| Formula | Symmetry | Method | Average distance from the Pb site to its first coordination shell [Å] |
|---|---|---|---|
| Pb2CGe | Cm | r2SCAN | 2.366 |